Crystal; Space group; Functional; Remark; Highest optical phonon frequency at Γ [cm^-1]
Re2CoSi; F-43m; DFT (PBE); without LO-TO splitting; 252
CdCrSi; C2; SevenNet-l3i5 (machine-learned potential); without LO-TO splitting; 458